{"compound": "amorphous In-Ga-Zn oxide (In:Ga:Zn = 2:2:1)", "system": "O atom (bonded to 1 In and 2 Zn; 2.73 Å from the defect) at interstitial H (charge -1; as a hydroxyl; nearest metals Ga at 2.4 Å, Zn at 2.4 Å, Ga at 2.6 Å, In at 2.8 Å and Zn at 2.9 Å)", "method": "r²SCAN", "remark": "not checked against measurements; a learned potential made the glass; it may ionize in a larger cell; metals trap two of the electrons, and in HSE06 such forms are almost never as stable as charge +1; without the cell's charged background, about 0.2 eV higher per unit of positive charge; with the core hole its sign may differ", "initial-state O 1s core-level binding energy shift relative to the O average in the defect-free film [eV]": -0.56, "initial-state O 1s core-level binding energy shift relative to the same atom in the defect-free structure [eV]": 0.06}